DFT results

Within r2SCAN, orthorhombic IrNi4Ca in #65 is found to have a lightness (L*) of 85, a CIELAB a* of -2, a b* (CIELAB color) of 3 and a C*_ab of 3.

Within r2SCAN, tetragonal Ti2Am2O5S2 in #139 (remark: One compound that might be among its lowest competing phases, Am10OS14 (structure by analogy, space group I4_1/acd, with 100 atoms in its primitive cell), went uncalculated, so the energy above the hull may be too low) is found to have a hull distance of 0.0 meV/atom.

hexagonal Ti3Zr3SiAs2 in #189 was studied in r2SCAN, where its 4s orbital population per As atom (occupied states) equals 1.5, its band center ε_4s − E_F of occupied As states equals -12.14 eV, its 4p orbital population per As atom (occupied states) equals 3.8 and its band center ε_4p − E_F of occupied As states equals -4.27 eV.

Within r2SCAN, Ta2Co3Si in P63/mmc is found to have a mean imaginary dielectric constant ε₂ due to interband transitions at wavelengths of 800 to 2500 nm of 56.